{"formula": "amorphous SiO2 with 4.1 OH per nm²", "case": "etch step (*O)2SiF2 + CF4(g) → (*O)SiF3 + *OCF3 (CF4 breaking the Si-O back bond; once the site has reacted with 1 HF), at the Si that starts bonded to F at 1.57, F at 1.58, O at 1.60 and O at 1.61 Å, whose 1.61 Å bond breaks, 1.45 nm² cell", "xc": "r2SCAN+rVV10", "remark": "one patch of a glass that a learned potential made; one site of one small amorphous model; the surface is metastable, as it has a lower form; charges from the smooth valence density", "atoms-in-molecules charge on the reacting silicon atom in the transition structure [e]": 3.29, "atoms-in-molecules charge on the reacting oxygen atom in the transition structure [e]": -1.58, "atoms-in-molecules charge on the reacting carbon atom in the transition structure [e]": 2.65, "atoms-in-molecules charge on the reacting fluorine atom in the transition structure [e]": -0.83}
{"formula": "NH2/NH-terminated amorphous Si3N4 (4.3 NH2/nm², 4.3 NH/nm²)", "case": "reaction [C5H9O2]* + HfCl4 → Cl* + [C5H9O2]HfCl3 at a full inhibitor layer of pivalic acid (bound by tBuCOOH + NH2* → C5H9O2* + NH3; 3.4 per nm²), less one molecule per cell,, 1.16 nm² of surface per supercell", "xc": "r2SCAN+rVV10", "remark": "an unconfirmed saddle; one patch of a glass that a learned potential made; the slab has a lower form", "Bader atomic charge of the Si atom taking part in the reaction, at the transition state [e]": 3.01, "Bader atomic charge of the O atom taking part in the reaction, at the transition state [e]": -1.28, "Bader atomic charge of the Hf atom taking part in the reaction, at the transition state [e]": 2.54, "Bader atomic charge of the Cl atom taking part in the reaction, at the transition state [e]": -0.64}
{"formula": "hydroxylated (0001) surface of α-Al2O3 with a bridging OH density of 15.3 nm⁻²", "case": "reaction O-H* + SiH2(NEt2)2 → O-SiH2(NEt2)* + HNEt2 (first ligand exchange), slab model with a 1.37 nm² lateral cell", "xc": "r2SCAN+rVV10", "Bader atomic charge Q(Si) of the reacting atom in the transition-state structure [e]": 3.08, "Bader atomic charge Q(N) of the reacting atom in the transition-state structure [e]": -1.44}
{"formula": "bare (110) face of tungsten", "case": "reaction SiH2(NEt2)2 → SiH2(NEt2)* + NEt2* (SiH2(NEt2)2 = bis(diethylamino)silane), 1.13 nm² of surface per supercell", "xc": "r2SCAN+rVV10", "remark": "crowded by its periodic images", "Bader atomic charge of the Si atom taking part in the reaction, at the transition state [e]": 1.61, "Bader atomic charge of the N atom taking part in the reaction, at the transition state [e]": -1.19}
{"formula": "SiC (4H polytype, (0001) surface, one H bound to each top Si)", "case": "reaction Si-H* + HfCl4 → Si-HfCl3* + HCl, 0.98 nm² of surface per supercell", "xc": "r2SCAN+rVV10", "remark": "on the hexagonally stacked one of this polytype's two terraces", "Bader atomic charge of the Si atom taking part in the reaction, at the transition state [e]": 1.73, "Bader atomic charge of the H atom taking part in the reaction, at the transition state [e]": 0.24, "Bader atomic charge of the Hf atom taking part in the reaction, at the transition state [e]": 2.27, "Bader atomic charge of the Cl atom taking part in the reaction, at the transition state [e]": -0.36}